At the r2SCAN level, hexagonal intermetallic Ca2CrAl3 [P6_3/mmc, No. 194] shows a d_NN(Cr–Al) of 2.80 Å and a d_NN(Ca–Al) of 3.29 Å.
According to r2SCAN, quaternary Heusler AlCoFeTi has a d_NN(Fe–Al) of 2.49 Å, a d_NN(Ti–Co) of 2.49 Å and a d_NN(Ti–Fe) of 2.49 Å.
At the r²SCAN+rVV10 level, LaHICl [P63mc] shows a d_NN(La–H) of 2.39 Å, a d_NN(La–Cl) of 2.93 Å and a d_NN(H–I) of 3.23 Å.
According to r2SCAN, monoclinic intermetallic Mg4Ga5 [C2/m, No. 12] has a minimum Ga–Ga interatomic distance of 2.53 Å and a d_NN(Mg–Ga) of 2.74 Å.
According to r2SCAN, orthorhombic intermetallic Sc5Pd2 [Ibam, No. 72] has a d_NN(Sc–Pd) of 2.61 Å.
According to r2SCAN, tetragonal lanthanum rhodium iridium germanide (La2Rh3IrGe4) [P-4m2, No. 115] has a d_NN(Rh–Ge) of 2.46 Å, a d_NN(Ir–Ge) of 2.47 Å and a d_NN(La–Ge) of 3.25 Å.
At the r²SCAN+rVV10 level, GdO(IO3) [Pca21] shows a d_NN(I–O) of 1.82 Å and a d_NN(Gd–O) of 2.24 Å.
At the r2SCAN level, Ca2Ir3PtSn4 [P-4m2] shows a d_NN(Ir–Sn) of 2.59 Å, a d_NN(Pt–Sn) of 2.66 Å and a d_NN(Ca–Sn) of 3.35 Å.
According to r2SCAN, TaCoRuZn [F-43m] has a d_NN(Co–Zn) of 2.60 Å, a d_NN(Ta–Co) of 2.60 Å and a d_NN(Ta–Ru) of 2.60 Å.
According to r²SCAN+rVV10, orthorhombic HgSr2AsP [Cmc2_1, No. 36] has a d_NN(Hg–P) of 2.62 Å, a d_NN(Hg–As) of 2.84 Å and a d_NN(Sr–P) of 2.99 Å.
According to r2SCAN, rhombohedral intermetallic Y3Pt8Au [R3m, No. 160] has a minimum Pt–Pt interatomic distance of 2.65 Å, a d_NN(Y–Pt) of 2.98 Å and a d_NN(Pt–Au) of 3.07 Å.
At the r2SCAN level, rhombohedral intermetallic YRh2IrGa4 [R-3m, No. 166] shows a d_NN(Rh–Ga) of 2.55 Å, a d_NN(Ir–Ga) of 2.58 Å and a d_NN(Y–Ga) of 2.97 Å.